Computed values

DFT-PBE predicts that WZrO2 (space group P-6) (at 2 GPa) has a mean atomic volume of 12.0 Å³ per atom.